| formula | space group | case | method | remark | result |
|---|---|---|---|---|---|
| Si–H bond breaking in the silicon cluster model Si(SiH3)F2–H by the OH⁻ anion and N(CH3)4⁺ cation in aqueous solution | - | microsolvated by 3 additional H2O, c(preassociated etchant) = 1 mol/L, associative path | LC-ωPBE-D3(BJ)/SMD//B3LYP-D4 | this method missed its lab check | Gibbs energy of the reactant complex relative to the separated reactants (25 °C) 27.7 kJ/mol; Gibbs energy of the first intermediate relative to the separated reactants (adduct, 25 °C) -60.9 kJ/mol; Gibbs energy of the second intermediate relative to the separated reactants (with the bond broken and a new group on the center, 25 °C) 7.8 kJ/mol; Gibbs energy of the product complex relative to the separated reactants (25 °C) -142.1 kJ/mol |
| monoclinic ZrO2 | P21/c | Sc on Zr's site next to a vacancy of O, in its lowest form at each charge | hybrid DFT (HSE06) | not checked against measurements | relaxation volume (charge -1, Fermi level at the valence band top) -1.0 Å³; relaxation volume (charge -1, Fermi level at the conduction band bottom) -0.4 Å³; slope of the formation energy with tensile biaxial strain in the (001) plane (charge -1, Fermi level at the valence band top) -47 meV/%; slope of the formation energy with tensile strain under uniaxial stress along [100] (charge -1, Fermi level at the valence band top) -40 meV/% |
| AlN(0001) slab with three F adatoms per four first-layer Al atoms | - | O atom (bonded to H and C, and to Al of the surface; donating an H bond to F) of intact adsorbed acetylacetone (enol), coverage 1.00 × 10¹⁴ cm⁻² | r2SCAN ΔSCF on r2SCAN+rVV10 geometries | its lab check passed, but had no case like this; the slab has an unscreened polarization field; the slab's own field lowers the top's lines by roughly 0.55 eV against the substrate's; a bond of the surface opens | core-level O 1s binding energy (from the vacuum level of the adsorbate-free surface, calibrated to one measured line) 540.53 eV |
| alpha-quartz SiO2 | P3221 | Al on Si's site next to Zr on Si's site, in its lowest form at each charge | DD-r2SCAN | the supercell may bias an open shell's anisotropy; not checked against measurements | lowest principal value of the elastic dipole (positive if it expands the crystal) (charge 0) 0.7 eV; middle principal value of the elastic dipole (positive if it expands the crystal) (charge 0) 4.5 eV; highest principal value of the elastic dipole (positive if it expands the crystal) (charge 0) 12.1 eV |
| NiAl (nickel monoaluminide) | Pm-3m, No. 221 | iodine trapped by the aluminum vacancy | RPBE on rescaled r2SCAN geometries | not checked against measurements; the lowest interstitial has a host atom off its site, which may take a high barrier to reach; the small cell strains the interstitial, raising its energy; the lone vacancy reconstructs, with one Ni atom moved from its own site to a site of Al | log10 of the vacancies per host atom needed to trap half of the I (100 °C) -82.1; log10 of the vacancies per host atom needed to trap half of the I (400 °C) -44.4; log10 of the vacancies per host atom needed to trap half of the I (800 °C) -26.9 |
| third activated complex of the reaction in which an aqueous HF2⁻ ion breaks the silicon–tin bond of the SiGeSn model compound SiH2(OH)-SnH3 | - | 3 further explicit waters, etchant at 1 mol/L, associative path; at this point: Si-F forms and H transfer | B3LYP-D4/C-PCM | - | Si-Sn distance (bond to the leaving group) 4.945 Å; magnitude of the imaginary frequency 197 cm-1; Si-F distance (forming bond) 2.222 Å; angle between the forming bond and the bond to the leaving group 85 degrees |
| Ni atom inserted into amorphous GeSe | - | charge state q = +1, arithmetic mean over cells | PBEsol on r2SCAN geometries | not checked against measurements; a learned potential made the glass; charge or spin leaves the guest in some cells | barrier to migrate 10 Å from its lowest site 1.45 eV |
| amorphous In-Ga oxide (In:Ga = 1:5) | - | Ga atom (bonded to 4 O; 2.70 Å from the defect) at an O vacancy (charge +2; the missing O was bonded to 4 Ga; nearest metals Ga at 2.1 Å, Ga at 2.3 Å, Ga at 2.4 Å, Ga at 2.7 Å and Ga at 3.1 Å) | HSE06 on r2SCAN geometries | such values missed their lab check; a learned potential made the glass; includes a lasting rearrangement of the glass | quadrupole coupling C_Q of ⁷¹Ga -15.5 MHz |
| amorphous In-Ga-Zn oxide (In:Ga:Zn = 4:2:3) | - | 18 O atoms (those within 4 Å of the defect) at an O vacancy with one H 2.2 Å away (charge -1; as H on metal; the missing O was bonded to 2 In and 2 Ga; the metals nearest to the vacant site are In at 1.5 Å, Zn at 1.7 Å, In at 2.3 Å, Ga at 2.8 Å and Ga at 3.7 Å) | DFT (r2SCAN) | not checked against measurements; a learned potential made the glass; metals trap two of the electrons, and in HSE06 such forms are almost never as stable as charge +1; without the cell's charged background, about 0.2 eV higher per unit of positive charge | mean initial-state O 1s binding-energy shift (relative to the same atoms without the defect) 0.06 eV |
| Ba-substituted Pbca ZrO2 (antipolar orthorhombic), Ba/(all cations) = 6.25%, compensating O vacancy site fraction = 3.12% | - | εxx = εyy = -2% referred to the polar phase's (001) plane, this phase's own lowest-energy orientation, one SQS realization, Zr30Ba2O62 | HSE06 on r2SCAN+rVV10 geometries | not checked against measurements | computed band gap (counting any defect levels) 5.3 eV |
| gaseous SbCl2 | - | name: antimony dichloride | binary-encounter-Bethe (BEB) theory on Hartree-Fock orbitals with an ωB97M-V threshold | this method missed its lab check | peak total electron-impact ionization cross section 10.6 Å² |
| amorphous In-Ga-Zn oxide (In:Ga:Zn = 5:1:3) | - | Ga atom (bonded to 4 O at 1.82 to 1.88 Å), defect-free, quenched sample 5 | LAK on r2SCAN geometries | such values missed their lab check; a learned potential made the glass | quadrupole coupling C_Q of ⁷¹Ga -9.1 MHz |
| splitting of chemisorbed CH3CCH2 into adsorbed CH3CCH and a hydrogen adatom on Al-terminated Ni2Al3(10-11) | - | - | r2SCAN+rVV10//rev-vdW-DF2 | not checked against measurements | reaction energy (each species adsorbed separately) -0.32 eV |
| BN | F-43m | Be on B's site next to Mg on B's site, in its lowest form at each charge | DFT (r2SCAN) | not checked against measurements | transition level above valence band (0/-1) 0.29 eV; pressure coefficient of the transition level's height above the valence band (0/-1) 1 meV/GPa; pressure coefficient of the transition level's depth below the conduction band (0/-1) 2 meV/GPa |
| reaction AlH(Me-amd)* → Al(Me-amd)* + H* on Ni(111) | - | Me-amd: N,N'-dimethylacetamidinate | rev-vdW-DF2 | this method puts whole depositions too far uphill | reaction energy (each species adsorbed separately) -0.67 eV |
| elementary step N2O* → N2* + O* on the Ir(111) surface precovered by 2.5 Me-amd nm⁻² | - | 1.61 nm² cell, Me-amd: N,N'-dimethylacetamidinate | optB88-vdW//rev-vdW-DF2 | not checked against measurements | reaction energy (each species adsorbed separately) -1.89 eV |
| gaseous Si(SiH3) | - | name: (silyl)silicon | binary-encounter-Bethe (BEB) theory on G0W0 levels//ωB97X-D3(BJ) | not checked against measurements | electron energy at the peak of the ionization cross section 51 eV |
| transition state of the gas-phase silylation Sc(Me-amd)Cp2 + SiH4 → Sc(SiH3)Cp2 + HMe-amd | - | singlet path; HMe-amd: N,N'-dimethylacetamidine, Me-amd: N,N'-dimethylacetamidinate | ωB97X-D3(BJ) | - | Sc-N distance (breaking bond) 2.21 Å; Sc-N Mayer bond order (breaking bond) 0.77; H-Si distance (breaking bond) 1.78 Å; H-Si Mayer bond order (breaking bond) 0.40; Sc-Si distance (forming bond) 2.91 Å; Sc-Si Mayer bond order (forming bond) 0.52 |
| ScAl | Pm-3m | In migration by the vacancy mechanism, on Al's site, paired with a vacancy of Al | RPBE on r2SCAN geometries | not checked against measurements | solute-vacancy binding energy (positive if they attract) 0.04 eV |
| reaction HI* + O* → OH* + I* on Sc/Si-terminated ScSi(010) (axes c < a < b) | - | - | RPBE//rev-vdW-DF2 | not checked against measurements | reaction energy (each species adsorbed separately) -2.34 eV |
| amorphous oxide with a metal composition of In:Ga:Zn = 1:2:1 | - | Ga atom (neighbours O at 1.78, 1.79 and 1.89 Å; nearest metal Zn at 2.73 Å; 1.83 Å from the defect) at an O vacancy with one H 3.8 Å away (charge 0; as H on metal; the missing O was bonded to 1 In and 2 Ga; the metals nearest to the vacant site are In at 1.5 Å, Ga at 1.8 Å, Zn at 2.3 Å, Ga at 2.8 Å and Zn at 3.7 Å) | LAK on r2SCAN geometries | a learned potential made the glass; this form is never the stable one in HSE06 | net s spin on the atom (in its PAW sphere) 0.025 electrons; net p spin on the atom (in its PAW sphere) 0.063 electrons; net d spin on the atom (in its PAW sphere) 0.017 electrons |
| θ-aluminum(III) oxide | - | Mg_Al-H_i, charge +1, spin 1/2, on the Al site with 6 O at a mean 1.93 Å, about C1 symmetry, nucleus: H with 1 O at 0.98 Å, part of the defect, 3.67 Å from the atom with the most spin | hybrid DFT (HSE06) | HSE06, which gave the structure, may spread the hole too far | principal ¹H hyperfine value (smallest in size) -1.14 MHz; principal ¹H hyperfine value (middle in size) -1.34 MHz; principal ¹H hyperfine value (largest in size) 2.57 MHz |
| single O atom on the Rh(111) surface bearing 1.9 CH3C5H4 per nm² | - | slab cell with a surface area of 1.57 nm² | optB88-vdW//rev-vdW-DF2 | the same calculation in rev-vdW-DF2 missed its lab check on clean surfaces; the clean surface's cell may differ in width | change in adsorption energy from the clean surface (positive if weaker) 0.00 eV |
| Si3Ge:Sb (P-4m2, [Sb] = 1.9×10²⁰ cm⁻³, 0.521% of Si sites) | - | long-range-ordered alloy, q = 0 dopant with periodic images, nearest neighbors 2 Si and 2 Ge, r2SCAN lattice of the undoped host, site point group mm2, no SOC | DFT (r2SCAN) | not checked against measurements; another form is close in energy, and other methods may prefer it; the sampled k-points may miss some valleys | Fermi level above the conduction band edge 0.225 eV |
| holmium-doped Hf0.5Zr0.5O2 in the polar Pca2_1 phase, Ho on 12.5% of cation sites with compensating V_O on 3.12% of O sites | - | zero pressure, one Hf14Zr14Ho4O62 SQS | r2SCAN+rVV10 | - | mean Bader charge of Ho 2.21 e; mean Bader charge of Hf 2.72 e; mean Bader charge of Zr 2.68 e; mean Bader charge of O -1.36 e |
| bare tetragonal SrTiO3(001), SrO-ended | - | ordered monolayer of the thiol C10H5F17S (R-SH → RS* + H*, R = 1H,1H,2H,2H-perfluorodecyl, H* on a surface anion), Γ = 1.65 molecules nm⁻², 1/cell | rev-vdW-DF2 | this kind of calculation missed its lab check; such tilts were far too large | tilt of the tails from the surface normal 70 degrees |
| aqueous [Hf(C6H6NO6)(OH)(H2O)3] | - | dodecahedral, singlet, ligand bound by 1 amine N and 3 carboxyl O; ligand, in any protonation state: nitrilotriacetate | ωB97M-V/SMD//B3LYP-D4 with no outer waters | - | intrinsic atomic orbital charge on Hf 1.70 e; intrinsic atomic orbital charge on the nitrilotriacetate ligand -1.81 e; intrinsic atomic orbital charge on the hydroxide ligand -0.48 e; mean intrinsic atomic orbital charge per water ligand 0.20 e; intrinsic atomic orbital charge on the most positive H 0.444 e |
| the reaction SiFI3* → SiFI2* + I* on Si/Ti-terminated C54-TiSi2(131) (axes a < b < c) | - | - | r2SCAN+rVV10//rev-vdW-DF2 | the same calculation in rev-vdW-DF2 missed its lab check; it probably has a faster way to split; no saddle, as the path falls straight to the products; the top lies below the separated reactants or products | energy of the proposed path's top relative to the gas-phase reactant -2.61 eV |
| AlMe2(OiPr) adsorbed on W(110), with half a layer of O in threefold hollows (2×1) | - | coverage 0.88 per nm², intact | r2SCAN+rVV10 | at best metastable, as a reacted form is lower in r2SCAN+rVV10 | shortest bond from adsorbate O to surface W 2.11 Å; shortest bond from adsorbate Al to surface O 1.85 Å; largest change in Al-O bond length on adsorption 0.174 Å; largest change in C-O bond length on adsorption 0.040 Å; largest change in Al-C bond length on adsorption 0.015 Å |
| cubic ordered ZnSe<sub>0.25</sub>S<sub>0.75</sub> | P-43m, #215 | Zn-site K, atomically ordered alloy | r2SCAN with HSE06 band edges + a polaron self-interaction correction | this method missed its lab check on levels | zero phonon line (electron capture at charge 0) 2.25 eV; relaxation energy (electron capture at charge 0) 0.41 eV; mean phonon energy (electron capture at charge 0) 22 meV; lower bound on the Huang Rhys factor (electron capture at charge 0) 18.8; classical barrier to nonradiative capture (electron capture at charge 0) 2.04 eV; emission width at 300 K (electron capture at charge 0) 0.35 eV |
| Sn adatom at a close-packed V(110) step | - | - | r2SCAN+rVV10 | this method missed its lab check on barriers; the search for paths was incomplete; the program warned about an electronic state | barrier for descending the step by exchange, from its upper edge 0.157 eV |
| amorphous Ga-Zn oxide (Ga:Zn = 1:2) | - | H atom (neighbours Zn at 1.64 Å (which has 4 O), Zn at 1.66 Å (3 O); nearest O at 2.58 and 2.62 Å) at interstitial H (charge -1; as H on metal; nearest metals Zn at 1.6 Å, Zn at 1.7 Å, Zn at 2.3 Å, Zn at 2.5 Å and Ga at 2.9 Å) | HSE06 on r2SCAN geometries | such values missed their lab check, which had only other elements; a learned potential made the glass; usually not the lowest form at this charge | quadrupole coupling C_Q of ²H 0.075 MHz; field-gradient asymmetry η 0.34 |